| Crystal | Symmetry | Case | Theory | Remark | Result |
|---|---|---|---|---|---|
| gaseous MgCp(SMe)⁺ | - | doublet, cation of: (cyclopentadienyl)(methanethiolato)magnesium | ωB97X-D3(BJ) | - | stockholder (Hirshfeld) charge on Mg 0.62 e; q_Hirshfeld(Cp) -0.04 e; Hirshfeld charge on the methanethiolato ligand 0.41 e; Hirshfeld spin on Mg 0.03; Cp spin population (Hirshfeld) 0.01; Hirshfeld spin population on the methanethiolato ligand 0.96 |
| Si-O bond-breaking step for hydridosilsesquioxane (cluster model SiH(OH)₂-OSiH₃) reacting with OH⁻ in water | - | associative pathway, 3 additional explicit waters, etchant concentration 1 mol/L | ωB97M-V/SMD//B3LYP-D4 | this method missed its lab check | gas-phase electronic term ΔE‡_gas of the Gibbs energy of activation at 25 °C 45.4 kJ mol⁻¹; ΔΔG‡_solv (continuum model, 25 °C) 9.5 kJ mol⁻¹; ZPE contribution to ΔG‡ at 25 °C -5.3 kJ mol⁻¹; finite-temperature enthalpy correction to the Gibbs free energy barrier (without ZPVE) at 25 °C -2.5 kJ mol⁻¹; entropy term (-TΔS) of the free energy barrier at 25 °C 4.4 kJ mol⁻¹ |
| (001)Si/SiO₂ structure | - | added N atom (bonded to 2 H at 1.01 Å and 1 Si at 1.72 Å; 0.6 Å into the amorphous SiO2 from the interface) at a Si dangling bond (backed by three Si, a model of the Pb1 centre) with added NH2 (charge 0; 0.6 Å into the amorphous SiO2 from the interface) in a stack | r²SCAN ΔSCF on HSE06 geometries | atoms' shifts narrowly missed their lab check; one small model of the interface | EB(N 1s) relative to the Si VBM, calibrated with one experimental line 397.69 eV |
| hexagonal ZrB₂ | P6/mmm | migration of the zirconium vacancy, self-diffusion, rich conditions limited only by precipitation of the pure elements or spontaneous vacancies, not by secondary compounds | RPBE on r²SCAN geometries | the same calculation in r2SCAN missed its lab check; may not be converged with the cell's size; diffusion in real samples may be far faster | activation energy of diffusion with equilibrium vacancies, Zr-rich 10.94 eV; activation energy of diffusion with equilibrium vacancies, B-rich 7.95 eV |
| In-Ga-Zn oxide (amorphous, 1:1:4 metal atomic ratio) | - | O atom (bonded to 1 In, 1 Ga and 1 Zn; 3.26 Å from the defect) at interstitial H (charge -1; as a hydroxyl; nearest metals Zn at 2.3 Å, In at 2.6 Å, Ga at 2.7 Å, In at 2.8 Å and Ga at 2.8 Å) | r2SCAN | not checked against measurements; a learned potential made the glass; it may ionize in a larger cell; metals trap two of the electrons, and in HSE06 such forms are almost never as stable as charge +1; without the cell's charged background, about 0.2 eV higher per unit of positive charge; with the core hole its sign may differ | O 1s binding energy shift in the initial-state approximation, relative to the O mean in the pristine film -0.08 eV; initial-state O 1s core-level shift (CLS) from the same atom's binding energy in the pristine structure -0.14 eV |
| gas-phase reaction AsH2(NMe2) → AsH3 + MeN=CH2 | - | - | ωB97M(2)//PBE0-D3(BJ) | not checked against measurements | molar enthalpy of reaction, Δ_rH_m, at 298 K 64.3 kJ mol⁻¹ |
| gaseous XeF2 | - | name: xenon difluoride | B2GP-PLYP-D3(BJ)//ωB97X-D3(BJ) | not checked against measurements | IE_v 12.23 eV; adiabatic ionization energy (AIE) 12.48 eV; vertical electron affinity 0.55 eV; adiabatic electron affinity EA_ad 2.64 eV; vertical electron detachment energy of the anion 4.59 eV |
| amorphous InGaZnO4 of low density (5.53 g/cm³) | - | In atom (neighbours O at 2.06, 2.09, 2.30, 2.35 and 2.38 Å; H at 1.92 Å; nearest metal Zn at 3.14 Å; 1.92 Å from the defect) at an O vacancy holding two H (charge +2; as one H on metal and a hydroxyl; the missing O was bonded to 2 In and 1 Zn; nearest metals In at 2.1 Å, In at 2.1 Å, Zn at 2.6 Å, Zn at 3.6 Å and Zn at 3.6 Å) | r2SCAN | such values missed their lab check, which had only other elements; a learned potential made the glass; the sign means little, as η is near 1 | nuclear quadrupole interaction constant C_Q(¹¹⁵In) 240 MHz; η (EFG) 0.99 |
| gas-phase dissociative electron attachment e⁻ + WMe → W⁻ + CH3 | - | - | ωB97M-V//ωB97X-D3(BJ) | not checked against measurements | thermodynamic threshold energy at 0 K 1.65 eV |
| amorphous In-Ga mixed oxide with a molar In-to-Ga ratio of 1:1 | - | O atom (bonded to 1 In and 2 Ga; 3.46 Å from the defect) at an O vacancy holding one H (charge +1; as H on metal; the missing O was bonded to 4 In; nearest metals In at 2.2 Å, In at 2.3 Å, In at 2.4 Å, In at 2.5 Å and In at 3.7 Å) | LAK on r²SCAN geometries | such values missed their lab check; a learned potential made the glass | ¹⁷O C_Q 4.52 MHz |
| alpha-Al₂O₃ | - | nitrogen–nitrogen defect pair (N_O–N_O), ground-state configuration in each charge state | DD-r²SCAN | the supercell may bias an open shell's anisotropy; not checked against measurements | lowest of the three principal elastic dipole components, charge +1, Fermi level pinned to the VBM (positive = lattice dilation) 0.8 eV; second-largest principal value of the elastic dipole tensor Pij at q = +1 with the Fermi level at the valence band edge (positive sign for expansion) 9.9 eV; P1 in the +1 charge state for EF = Ev (elastic dipole principal values ordered P1 ≥ P2 ≥ P3, positive for dilatation of the crystal) 17.7 eV |
| amorphous In-Ga mixed oxide with a molar In-to-Ga ratio of 3:1 | - | O atom (bonded to 2 In and 1 Ga; 2.99 Å from the defect) at interstitial H (charge -1; as H on metal; nearest metals In at 1.9 Å, In at 2.0 Å, Ga at 2.8 Å, Ga at 3.2 Å and In at 3.4 Å) | r2SCAN | such values missed their lab check; a learned potential made the glass; usually not the lowest form at this charge | ¹⁷O C_Q 5.60 MHz; η (EFG) 0.07 |
| bare m-HfO₂(1̄11) surface | - | C atom (in C3H9Si; bonded to 3 H and Si; one of 3 alike) of the adsorbed product of the step SiMe3Cl → SiMe3* + Cl*, surface coverage 0.76 nm⁻² | r²SCAN ΔSCF on r²SCAN+rVV10 geometries | not checked against measurements; the product may have lower forms | C 1s binding energy shift relative to C bonded to 3 H and one Si in gas-phase SiMe3Cl -1.06 eV; initial-state part of the C 1s shift (relative to C bonded to 3 H and Si in gaseous SiMe3Cl) 0.09 eV; final-state (screening) part of the C 1s shift (relative to C bonded to 3 H and Si in gaseous SiMe3Cl) -1.15 eV |
| (111) face of TiN with a full O adlayer, one-third H-capped, occupying the positions of the missing next N layer | - | Ga atom (bonded to 3 C, and to O of the surface) of intact adsorbed GaMe3, surface coverage 1.08 nm⁻² | RPBE ΔSCF on r²SCAN+rVV10 geometries | not checked against measurements; an idealized termination; the hole is probably overscreened in this small cell | core-level Ga 2p3/2 binding-energy shift (relative to Ga bonded to 3 C in gaseous GaMe3, after adding the adsorbate-free surface's work function) -2.96 eV |
| a free-standing (001) film of 8 cation layers cut from polar orthorhombic (Pca21) Hf0.5Zr0.5O2 | - | polar axis c, Hf and Zr in alternate planes, with 2 H2O taken up on each face and 1 × (H⁺ taken off on the positive face and H⁺ added on the negative face) per 26 Å² cell | r²SCAN+rVV10 | not checked against measurements | interlayer spacing between cation layers 1 and 2 (numbered from the positively polarized surface) 2.524 Å; interlayer spacing between cation layers 2 and 3 (numbered from the positively polarized surface) 2.518 Å; interlayer spacing between cation layers 3 and 4 (numbered from the positively polarized surface) 2.527 Å; interlayer spacing between cation layers 4 and 5 (numbered from the positively polarized surface) 2.528 Å; interlayer spacing between cation layers 5 and 6 (numbered from the positively polarized surface) 2.527 Å; interlayer spacing between cation layers 6 and 7 (numbered from the positively polarized surface) 2.535 Å |
| a-C:H network whose H atomic fraction is 36% (represented by C₉₆H₅₄) | - | one Cl2 molecule, lowest-energy site in one cell, centered 1.5 Å from the nearest atom of the pristine glass, shortest contact Cl–H 2.18 Å | r²SCAN+rVV10 | not checked against measurements; the glass is a bond-switching model; for the intact gas, which may also react with the glass | insertion energy (from the gas phase, negative when bound) 1.48 eV; change in zero-point energy on dissolution 0.05 eV |
| amorphous Si₃N₄ with 4.3 NH₂ and 4.3 NH per 100 Å² of surface | - | reaction Co(CO)3(NO) → Co(CO)2(NO)* + CO, 10 Pa gas pressure, 1.16 nm² cell | transition-state theory on ωB97M-V//r²SCAN+rVV10 | r2SCAN+rVV10 missed its lab check on sticking probabilities; its edge-sharing tetrahedra may be unusually reactive; its electronic state is in doubt; one patch of a glass that a learned potential made; the adsorbed and transition states count from slightly different forms of the surface; the slab has a lower form | log10 of the site-normalised net rate (s⁻¹) at 150 °C, parallel reactions not considered -5.1; log10 of the site-normalised net rate (s⁻¹) at 250 °C, parallel reactions not considered -4.2; log10 of the site-normalised net rate (s⁻¹) at 350 °C, parallel reactions not considered -3.5; log10 of the site-normalised net rate (s⁻¹) at 450 °C, parallel reactions not considered -3.0 |
| COH* → OH* + C* on Al/Sc-terminated Al₃Sc(111) | - | - | r²SCAN+rVV10//rev-vdW-DF2 | not checked against measurements; an adsorbed atom has sunk below the surface | ΔE of reaction with adsorbates at infinite separation -2.48 eV |
| freestanding (101)-oriented ZrO₂ thin film 8 cation layers thick, cut from the ferroelectric orthorhombic Pca2_1 phase | - | polar c axis, 3 O replaced with F (2 F per O) on each face of a 37 Å² surface cell | r²SCAN on r²SCAN+rVV10 geometries | not checked against measurements; includes the effect of the field from its faces' net charge; it may have no barrier to the lower form; only metastable | surface excess energy per unit area, averaged over the top and bottom surfaces and referenced to the crystal and free HF and H₂O at 0 K -0.926 J/m^2; E − E_ref (ref.: bulk monoclinic P21/c with isolated HF and H₂O at 0 K) -218.0 meV per cation; reaction energy relative to the bare film per O replaced by 2 F, consuming HF and releasing H₂O (negative if favorable) -2.181 eV |
| Tl interstitial in hydrogenated amorphous silicon nitride (a-SiN:H, 20 at.% H) | - | for q = 0, averaged over cells with only the lowest-energy site of each counted | r2SCAN | this method missed its lab check; the glass is a bond-switching model; the guest binds to a flaw of the glass in some cells | nearest-neighbor distance of Tl 2.86 Å |
| ScAl7N8 | Cm | interstitial Co, an ordered alloy | HSE06 | a lower state may be missing; this method missed its lab check on levels | zero-phonon line (ZPL) for electron capture at q = +2 3.43 eV; lattice relaxation energy for electron capture by the +2 charge state 0.81 eV; average vibrational quantum for electron capture by a centre of charge +2 84 meV; lower bound on the HR factor for electron capture at charge +2 9.6; classical ΔEb for nonradiative electron capture at charge +2 2.11 eV; PL band maximum ħω_max for radiative capture of a CBM electron in charge state +2 2.62 eV |
| 7-layer stack of BN in Ab Bc Ca Ab Bc Ca Ab stacking | - | registry given bottom first, anions in caps | HSE06 on r²SCAN+rVV10 geometries | not checked against measurements | difference in mean electrostatic potential at the atomic sites (layer 2 minus layer 1, counted from the bottom) 133.7 mV; difference in mean electrostatic potential at the atomic sites (layer 3 minus layer 2, counted from the bottom) 120.1 mV; difference in mean electrostatic potential at the atomic sites (layer 4 minus layer 3, counted from the bottom) 118.1 mV; difference in mean electrostatic potential at the atomic sites (layer 5 minus layer 4, counted from the bottom) 119.8 mV; difference in mean electrostatic potential at the atomic sites (layer 6 minus layer 5, counted from the bottom) 116.0 mV; difference in mean electrostatic potential at the atomic sites (layer 7 minus layer 6, counted from the bottom) 91.1 mV |
| free pair of neutral strontium and gold atoms | - | pair energy minus the sum of the isolated-atom energies, lowest state found | scalar-relativistic ωB97M-V | not checked against measurements | interaction energy ΔE_int at 2.4 Å -1.321 eV |
| B at the Σ17 (530)[001] symmetric tilt grain boundary in bcc Mo | - | substituting on the most compressed Mo site, one solute atom per 0.87 nm² | r2SCAN | this method missed its lab check | impurity segregation energy, bulk Mo interstitial site as zero (negative = exothermic segregation) -1.55 eV |